DFT results

Task: estimate the SevenNet-0 (machine-learned potential) result for TaW$_{6}$Cu in No. 123.
Answer: lowest ω$_{opt}$(Γ) (< 0 if imaginary) 45.15 cm-1

Q: What does PET-OMat-S (machine-learned potential) give for TiPdNiGa in No. 216?
A: The lowest ω$_{opt}$(Γ) (< 0 if imaginary) is 78.06 cm-1.

Task: estimate the SevenNet-l3i5+D3(BJ) (machine-learned potential) result for NaBaHfNbO$_{6}$ in No. 216.
Answer: lowest ω$_{opt}$(Γ) (< 0 if imaginary) -50.96 cm-1

Q: What does MACE-MPA-0 (machine-learned potential) give for SrSbO3 in C2/m?
A: The lowest ω$_{opt}$(Γ) (< 0 if imaginary) is 69.17 cm-1.

Task: estimate the PET-OMat-S (machine-learned potential) result for Mn$_{3}$Fe$_{2}$Pt in No. 156 (remark: not the ground state).
Answer: lowest ω$_{opt}$(Γ) (< 0 if imaginary) 67.48 cm-1

Q: What does PET-OMat-S (machine-learned potential) give for TiRu$_{5}$Al$_{4}$ in No. 123?
A: The lowest ω$_{opt}$(Γ) (< 0 if imaginary) is 76.95 cm-1.

Task: estimate the PET-OMat-S (machine-learned potential) result for Lu$_{6}$P$_{3}$As$_{2}$Bi in No. 12.
Answer: lowest ω$_{opt}$(Γ) (< 0 if imaginary) 51.35 cm-1

Task: estimate the MACE-MPA-0 (machine-learned potential) result for Zn$_{2}$La$_{3}$YO$_{8}$ in No. 38.
Answer: lowest ω$_{opt}$(Γ) (< 0 if imaginary) -188.5 cm-1